DFT results

We ran DFT (r2SCAN) on NbO (space group No. 221) (face: (1 0 0), rich: O) and found that its surface energy of the most stable (100) termination in the O-rich limit is 0.67 J/m^2 and its WF of the (100) termination with the lowest surface energy at the O-rich chemical potential limit is 3.05 eV.